bare (0001) face of ruthenium, reaction Ti(NMe2)4 → C8H23N4Ti* + H* (by C-H scission; Ti(NMe2)4 = tetrakis(dimethylamido)titanium), 1.01 nm² cell, gas at 10 Pa by transition-state theory on rev-vdW-DF2//r2SCAN+rVV10 (remark: this method missed its lab check on sticking probabilities; crowded by its periodic images) → base-10 logarithm of the per-site net rate in s⁻¹ at 150 °C, assuming no competing reactions 4.2, base-10 logarithm of the per-site net rate in s⁻¹ at 250 °C, assuming no competing reactions 4.2, base-10 logarithm of the per-site net rate in s⁻¹ at 350 °C, assuming no competing reactions 4.1, base-10 logarithm of the per-site net rate in s⁻¹ at 450 °C, assuming no competing reactions 4.1
a-SiO2 (4.1 OH/nm²), reaction [C4H12NSi]* + Ru(dmbd)(CO)3 → [C4H12NSi]Ru(dmbd)(CO)2* + CO (Ru(dmbd)(CO)3 = tricarbonyl(2,3-dimethylbutadiene)ruthenium) at a full inhibitor layer of bis(dimethylamino)dimethylsilane (bound by SiMe2(NMe2)2 + H* → SiC4H12N* + C2H7N; 2.1 per nm²), 1.45 nm² cell, gas at 10 Pa by transition-state theory on optB88-vdW//r2SCAN+rVV10 (remark: not checked against measurements; an unconfirmed saddle; one patch of a glass that a learned potential made; the slab has a lower form; with estimated vibrations) → base-10 logarithm of the per-site net rate in s⁻¹ at 150 °C, assuming no competing reactions -15.0, base-10 logarithm of the per-site net rate in s⁻¹ at 250 °C, assuming no competing reactions -12.8, base-10 logarithm of the per-site net rate in s⁻¹ at 350 °C, assuming no competing reactions -11.3
bare (111) face of platinum, reaction RuCpEt(CO)2 → Ru(C5H5)(CO)2* + Et* (RuCpEt(CO)2 = dicarbonyl(cyclopentadienyl)(ethyl)ruthenium), 1.07 nm² cell, gas at 10 Pa by transition-state theory on optB88-vdW//r2SCAN+rVV10 (remark: r2SCAN+rVV10 missed its lab check on sticking probabilities; a lower path may exist; its electronic state is in doubt; with estimated vibrations) → base-10 logarithm of the per-site net rate in s⁻¹ at 150 °C, assuming no competing reactions 0.9, base-10 logarithm of the per-site net rate in s⁻¹ at 250 °C, assuming no competing reactions 3.1, base-10 logarithm of the per-site net rate in s⁻¹ at 350 °C, assuming no competing reactions 4.0, base-10 logarithm of the per-site net rate in s⁻¹ at 450 °C, assuming no competing reactions 4.1
a-Al2O3 (7.2 OH/nm²), reaction MoCl5 → MoCl4* + Cl* at a full inhibitor layer of pivalic acid (bound by tBuCOOH + OH* → C5H9O2* + H2O; 3.6 per nm²), 1.11 nm² cell, gas at 10 Pa by transition-state theory on HSE06-D3(BJ)//r2SCAN+rVV10 (remark: not checked against measurements; from a constrained structure, not a true saddle; one patch of a glass that a learned potential made; the final products' energy is unknown; the slab has a lower form; with estimated vibrations) → base-10 logarithm of the per-site net rate in s⁻¹ at 250 °C, assuming no competing reactions -32.9, base-10 logarithm of the per-site net rate in s⁻¹ at 400 °C, assuming no competing reactions -26.1, base-10 logarithm of the per-site net rate in s⁻¹ at 550 °C, assuming no competing reactions -21.8
NH2/NH-terminated amorphous Si3N4 (4.3 NH2/nm², 4.3 NH/nm²), reaction N-H* + HfCp2Cl2 → N-Hf(C5H5)2Cl* + HCl (HfCp2Cl2 = dichlorobis(cyclopentadienyl)hafnium) at a full inhibitor layer of acetic acid (bound by AcOH + NH2* → C2H3O2* + NH3; 4.3 per nm²), 1.16 nm² cell, gas at 10 Pa by transition-state theory on HSE06-D3(BJ)//r2SCAN+rVV10 (remark: not checked against measurements; a higher saddle may lie on the way; a spectator ligand has slipped on or left its metal; its edge-sharing tetrahedra may be unusually reactive; one patch of a glass that a learned potential made; the slab has a lower form; with estimated vibrations) → base-10 logarithm of the per-site net rate in s⁻¹ at 150 °C, assuming no competing reactions -36.5, base-10 logarithm of the per-site net rate in s⁻¹ at 250 °C, assuming no competing reactions -30.0, base-10 logarithm of the per-site net rate in s⁻¹ at 350 °C, assuming no competing reactions -25.6
bare (110) face of tungsten, reaction C2H3O2* + H2O → AcOH + OH* at a full inhibitor layer of acetic acid (bound by AcOH → C2H3O2* + ½ H2; 7.4 per nm²), 1.48 nm² cell, gas at 10 Pa by transition-state theory on r2SCAN+rVV10 (remark: this method missed its lab check on layers' densities and losses; a higher saddle may lie on the way; an unconfirmed saddle; an upper limit; the loss may only thin the layer) → base-10 logarithm of the per-site net rate in s⁻¹ at 150 °C, assuming no competing reactions -24.5, base-10 logarithm of the per-site net rate in s⁻¹ at 250 °C, assuming no competing reactions -19.8, base-10 logarithm of the per-site net rate in s⁻¹ at 350 °C, assuming no competing reactions -16.6, base-10 logarithm of the per-site net rate in s⁻¹ at 450 °C, assuming no competing reactions -14.3
amorphous MoO3 with 4.1 OH/nm² (model of the native oxide on Mo), reaction Ru(tmm)(CO)3 → Ru(tmm)(CO)2* + CO (Ru(tmm)(CO)3 = tricarbonyl(trimethylenemethane)ruthenium) at a full inhibitor layer of 3-hexyne (bound by hexyne + H* → C6H11*; 2.7 per nm²), 1.46 nm² cell, gas at 10 Pa by transition-state theory on rev-vdW-DF2//r2SCAN+rVV10 (remark: not checked against measurements; an unconfirmed saddle; one patch of a glass that a learned potential made; with estimated vibrations) → base-10 logarithm of the per-site net rate in s⁻¹ at 150 °C, assuming no competing reactions -19.2, base-10 logarithm of the per-site net rate in s⁻¹ at 250 °C, assuming no competing reactions -15.6, base-10 logarithm of the per-site net rate in s⁻¹ at 350 °C, assuming no competing reactions -13.1
amorphous WO3 with 4.1 OH per nm² (a model of tungsten's native oxide), reaction RuO4 → RuO4 (which only trades O with the surface, and is left with no bond to it), 1.46 nm² cell, gas at 10 Pa by transition-state theory on HSE06-D3(BJ)//r2SCAN+rVV10 (remark: r2SCAN+rVV10 missed its lab check on sticking probabilities; a product has no bond to the surface, and might desorb; one patch of a glass that a learned potential made; the product can fall back, so it assumes a further step that takes 1 s; the saddle covers only part of the step; the saddle may be that of another motion) → base-10 logarithm of the per-site net rate in s⁻¹ at 150 °C, assuming no competing reactions -9.1, base-10 logarithm of the per-site net rate in s⁻¹ at 250 °C, assuming no competing reactions -7.4, base-10 logarithm of the per-site net rate in s⁻¹ at 350 °C, assuming no competing reactions -7.4, base-10 logarithm of the per-site net rate in s⁻¹ at 450 °C, assuming no competing reactions -7.9
bare (111) face of copper, reaction Hhfac → C5HF6O2* + H* (by C-H scission; Hhfac = hexafluoroacetylacetone (enol)), 0.88 nm² cell, gas at 10 Pa by transition-state theory on r2SCAN+rVV10 (remark: this method missed its lab check on sticking probabilities; assumes that the H is carried off; with estimated vibrations) → base-10 logarithm of the per-site net rate in s⁻¹ at 150 °C, assuming no competing reactions -7.9, base-10 logarithm of the per-site net rate in s⁻¹ at 250 °C, assuming no competing reactions -6.4, base-10 logarithm of the per-site net rate in s⁻¹ at 350 °C, assuming no competing reactions -5.4, base-10 logarithm of the per-site net rate in s⁻¹ at 450 °C, assuming no competing reactions -4.6
bare TiN(100), reaction HBpin → C6H12BO2* + H* (by C-H scission, with the H going to the surface's N; HBpin = pinacolborane), 1.16 nm² cell, gas at 10 Pa by transition-state theory on r2SCAN+rVV10 (remark: this method missed its lab check on sticking probabilities; the product can fall back, so it assumes a further step that takes 1 s; with estimated vibrations) → base-10 logarithm of the per-site net rate in s⁻¹ at 150 °C, assuming no competing reactions -13.1, base-10 logarithm of the per-site net rate in s⁻¹ at 250 °C, assuming no competing reactions -10.4, base-10 logarithm of the per-site net rate in s⁻¹ at 350 °C, assuming no competing reactions -9.0, base-10 logarithm of the per-site net rate in s⁻¹ at 450 °C, assuming no competing reactions -9.3
a-InGaZnO4 (6.9 OH/nm²), reaction [C4H9S]* + HfCl4 → Cl* + [C4H9S]HfCl3 at a full inhibitor layer of butanethiol (bound by BuSH + OH* → C4H9S* + H2O; 5.2 per nm²), 1.16 nm² cell, gas at 10 Pa by transition-state theory on HSE06-D3(BJ)//r2SCAN+rVV10 (remark: not checked against measurements; from a constrained structure, not a true saddle; in the adsorbed product the ligand only bridges to the surface; one patch of a glass that a learned potential made; the separated products may be too high; the slab has a lower form; with estimated vibrations) → base-10 logarithm of the per-site net rate in s⁻¹ at 150 °C, assuming no competing reactions 1.1, base-10 logarithm of the per-site net rate in s⁻¹ at 250 °C, assuming no competing reactions 0.5, base-10 logarithm of the per-site net rate in s⁻¹ at 350 °C, assuming no competing reactions 0.1
bare (110) face of molybdenum, reaction HfCl4 → HfCl3* + Cl* at a full inhibitor layer of (dimethylamino)trimethylsilane (bound by SiMe3(NMe2) → SiC5H14N* + ½ H2; 2.0 per nm²), 1.54 nm² cell, gas at 10 Pa by transition-state theory on optB88-vdW//r2SCAN+rVV10 (remark: not checked against measurements; from a constrained structure, not a true saddle; other bonds change too; the inhibitors move aside, over an unknown barrier; the rate leaves out the wait in a deeper state, so may be far too fast; the top may be a constrained point on the way into the layer; with estimated vibrations) → base-10 logarithm of the per-site net rate in s⁻¹ at 150 °C, assuming no competing reactions 1.4, base-10 logarithm of the per-site net rate in s⁻¹ at 250 °C, assuming no competing reactions 0.5, base-10 logarithm of the per-site net rate in s⁻¹ at 350 °C, assuming no competing reactions -1.5
AlN(0001), with NH2 on three in four of the top Al atoms and NH3 on the rest, reaction N-H* + MoCl5 → N-MoCl4* + HCl, 1.00 nm² cell, gas at 10 Pa by transition-state theory on rev-vdW-DF2//r2SCAN+rVV10 (remark: this method missed its lab check on sticking probabilities; a lower path may exist; a proton moves first, over the path's highest saddle; includes a surface proton's move; other bonds change too; the polar slab has an unscreened field) → base-10 logarithm of the per-site net rate in s⁻¹ at 150 °C, assuming no competing reactions -0.3, base-10 logarithm of the per-site net rate in s⁻¹ at 250 °C, assuming no competing reactions -0.5, base-10 logarithm of the per-site net rate in s⁻¹ at 350 °C, assuming no competing reactions -0.6, base-10 logarithm of the per-site net rate in s⁻¹ at 450 °C, assuming no competing reactions -0.6
(0001) surface of wurtzite CoO bearing 5.7 bridging OH groups per square nanometre, representing cobalt native oxide, reaction HfCl4 → HfCl3* + Cl*, 1.40 nm² cell, gas at 10 Pa by transition-state theory on rev-vdW-DF2//r2SCAN+rVV10 (remark: this method missed its lab check on sticking probabilities; includes a rearrangement of the surface; this method nearly closes the oxide's gap) → base-10 logarithm of the per-site net rate in s⁻¹ at 150 °C, assuming no competing reactions 4.1, base-10 logarithm of the per-site net rate in s⁻¹ at 250 °C, assuming no competing reactions 3.8, base-10 logarithm of the per-site net rate in s⁻¹ at 350 °C, assuming no competing reactions 3.5, base-10 logarithm of the per-site net rate in s⁻¹ at 450 °C, assuming no competing reactions 3.1
Cu2O(100) surface bearing 5.6 bridging OH groups per nm², representing the native oxide of copper, reaction MoOF4 → MoOF3* + F*, 1.43 nm² cell, gas at 10 Pa by transition-state theory on rev-vdW-DF2//r2SCAN+rVV10 (remark: this method missed its lab check on sticking probabilities; a lower path may exist; an electron probably moves on adsorption; the product can fall back, so it assumes a further step that takes 1 s; with estimated vibrations) → base-10 logarithm of the per-site net rate in s⁻¹ at 150 °C, assuming no competing reactions -10.4, base-10 logarithm of the per-site net rate in s⁻¹ at 250 °C, assuming no competing reactions -9.7, base-10 logarithm of the per-site net rate in s⁻¹ at 350 °C, assuming no competing reactions -10.2, base-10 logarithm of the per-site net rate in s⁻¹ at 450 °C, assuming no competing reactions -10.6
amorphous HfO2 with 6.7 OH per nm², reaction O-H* + HfCl4 → O-HfCl3* + HCl at a full inhibitor layer of bis(dimethylamino)dimethylsilane (bound by SiMe2(NMe2)2 + H* → SiC4H12N* + C2H7N; 1.7 per nm²), 1.19 nm² cell, gas at 10 Pa by transition-state theory on optB88-vdW//r2SCAN+rVV10 (remark: not checked against measurements; one patch of a glass that a learned potential made; other bonds change too; with estimated vibrations) → base-10 logarithm of the per-site net rate in s⁻¹ at 150 °C, assuming no competing reactions -4.9, base-10 logarithm of the per-site net rate in s⁻¹ at 250 °C, assuming no competing reactions -1.4, base-10 logarithm of the per-site net rate in s⁻¹ at 350 °C, assuming no competing reactions 0.9
bare (0001) face of cobalt, reaction MoO2Cl2 → MoOCl2* + O* at a full inhibitor layer of (dimethylamino)trimethylsilane (bound by SiMe3(NMe2) → SiC5H14N* + ½ H2; 2.0 per nm²), 1.47 nm² cell, gas at 10 Pa by transition-state theory on rev-vdW-DF2//r2SCAN+rVV10 (remark: not checked against measurements; its electronic state is in doubt; the product can fall back, so it assumes a further step that takes 1 s; with estimated vibrations) → base-10 logarithm of the per-site net rate in s⁻¹ at 250 °C, assuming no competing reactions -7.6, base-10 logarithm of the per-site net rate in s⁻¹ at 400 °C, assuming no competing reactions -5.9, base-10 logarithm of the per-site net rate in s⁻¹ at 550 °C, assuming no competing reactions -4.9
amorphous TiO2 with 4.1 OH per nm², reaction [C4H10O3P]* + Ru(tmm)(CO)3 → [C4H10O3P]Ru(tmm)(CO)2* + CO (Ru(tmm)(CO)3 = tricarbonyl(trimethylenemethane)ruthenium) at a full inhibitor layer of butylphosphonic acid (bound by BuPO3H2 + OH* → PC4H10O3* + H2O; 3.4 per nm²), less one molecule per cell,, 1.46 nm² cell, gas at 10 Pa by transition-state theory on rev-vdW-DF2//r2SCAN+rVV10 (remark: not checked against measurements; a lower path may exist; a spectator ligand has slipped on or left its metal; from a constrained structure, not a true saddle; one patch of a glass that a learned potential made; the constraint may raise the top; the reference layer relaxed to a lower form; the true top may be higher; with estimated vibrations) → base-10 logarithm of the per-site net rate in s⁻¹ at 150 °C, assuming no competing reactions -18.9, base-10 logarithm of the per-site net rate in s⁻¹ at 250 °C, assuming no competing reactions -15.5, base-10 logarithm of the per-site net rate in s⁻¹ at 350 °C, assuming no competing reactions -13.1